{"compound": "Ti3ZnAl2(101) surface", "space_group": "P4/mmm", "system": "10.8 Å thick", "method": "PBEsol", "density of states within about 0.2 eV of the Fermi level [states/eV per atom]": 1.044}
{"compound": "Cd3SbClI2", "space_group": "Pm", "system": "substitutional Te on the I site (2-fold site), 1 out of 8", "method": "HSE06", "computed widest gap near the Fermi level [eV]": 1.033, "computed gap between filled and empty levels [eV]": 0.000}
{"compound": "FePd2Ni5", "space_group": "I4/mmm", "system": "neutral missing Pd atom, 32-site supercell, all Δμ = 0 relative to the elemental phases", "method": "HSE06", "remark": "doubtful: it includes the strain energy of another functional's geometry", "defect formation energy [eV]": 0.7}
{"compound": "Ag8Cu(0001) surface", "space_group": "P-31m", "system": "20.8 Å thick", "method": "BEEF-vdW", "remark": "doubtful: it includes the strain energy of another functional's geometry", "surface energy [J/m2]": 0.8}
{"compound": "SrCaIr2Si2", "space_group": "P4mm", "system": "neutral Ca antisite on the Sr site, 24-site supercell", "method": "r2SCAN-L", "density of states within about 0.4 eV of the Fermi level [states/eV per atom]": 0.463}
{"compound": "Ga4Al4N7As", "space_group": "Cm", "method": "r2SCAN", "energy of formation [eV/atom]": -0.8}
{"compound": "Y2CuSe(100) surface", "space_group": "Cmcm", "system": "11.6 Å thick", "method": "HSE06", "remark": "doubtful: it includes the strain energy of another functional's geometry", "surface energy [J/m2]": 1.2}
{"compound": "NiAlP(110) surface", "space_group": "F-43m", "system": "7.7 Å thick", "method": "r2SCAN", "work function [eV]": 4.5}
{"compound": "HfAuIn", "space_group": "P-6m2", "method": "MACE-MPA-0 (machine-learned potential)", "elastic constant C44 [GPa]": 50.65, "Poisson's ratio (Hill average)": 0.337, "longitudinal speed of sound in a polycrystal [km/s]": 3.713, "transverse speed of sound in a polycrystal [km/s]": 1.841, "elastic Debye temperature [K]": 225.8}
{"compound": "Mg4YAg(001) surface", "space_group": "Pmma", "system": "22.9 Å thick", "method": "r2SCAN", "work function [eV]": 3.4}
{"compound": "FeGe2", "space_group": "I4/mcm", "system": "substitutional In on the Ge site, 1 out of 16", "method": "PBEsol", "remark": "doubtful", "net spin moment of the cell [μB]": 8.659}
{"compound": "HfZr2Rh2NiAl3(010) surface", "space_group": "Amm2", "system": "18.2 Å thick", "method": "PBEsol", "work function [eV]": 3.9}
{"compound": "In2BPAs2", "space_group": "Imm2", "system": "neutral As antisite on the P site, 30-site supercell", "method": "PBEsol", "density of states within about 0.4 eV of the Fermi level [states/eV per atom]": 0.122}
{"compound": "Ca2YCu2", "space_group": "P4/mbm", "system": "neutral missing Y atom, 30-site supercell", "method": "r2SCAN+D3(BJ)-ATM", "density of states within about 0.4 eV of the Fermi level [states/eV per atom]": 0.694}
{"compound": "SrYCuSe3", "space_group": "P21/m", "method": "PBEsol", "volume [Å³/atom]": 24}
{"compound": "Sr4GeS5", "space_group": "I4", "method": "HSE06", "computed widest gap near the Fermi level [eV]": 3.203, "computed gap between filled and empty levels [eV]": 3.203}
{"compound": "Ru4Ir(10-11) surface", "space_group": "R-3m", "system": "9.2 Å thick", "method": "HSE06", "computed band gap [eV]": 0.0}
{"compound": "CaIn2Ga2", "space_group": "I4/mmm", "system": "(100) surface, 9.1 Å film", "method": "r2SCAN", "mean distance to the nearest neighbour [Å]": 2.782, "distance between the film's outermost nuclei [Å]": 7.343, "shortest distance between two atoms [Å]": 2.494}
{"compound": "Fe4Pt4Ni", "space_group": "I4/mmm", "method": "EAM (force field)", "elastic constant C44 [GPa]": 84.39, "Poisson's ratio (Hill average)": 0.384, "longitudinal speed of sound in a polycrystal [km/s]": 4.145, "transverse speed of sound in a polycrystal [km/s]": 1.796, "elastic Debye temperature [K]": 260.4}
{"compound": "La7In", "space_group": "Fm-3m", "system": "neutral In antisite on the La site (next to 2 In and 10 La), La-rich environment, 32 atoms per supercell", "method": "r2SCAN+SOC", "defect formation energy [eV]": 0.5}
{"compound": "fluorite PaO2(110) surface", "system": "9.5 Å thick", "method": "HISS", "work function [eV]": 2.2}
{"compound": "Na2BeGeAs2", "space_group": "P3m1", "system": "neutral Ge-on-As antisite (next to 3 Ge), 54-atom cell, from the pure elements", "method": "PET-OMat-S (machine-learned potential)", "defect formation energy [eV]": 0.9}
{"compound": "Hf2Ta2SSe7", "space_group": "P3m1", "system": "substitutional Nb on the Ta site (next to 3 S and 3 Se), 1 out of 6", "method": "LDA", "density of states within about 0.4 eV of the Fermi level [states/eV per atom]": 0.386}
{"compound": "SrCaSi(110) surface", "space_group": "F-43m", "system": "10.4 Å thick", "method": "vdW-DF-C09", "ionization energy [eV]": 2.4}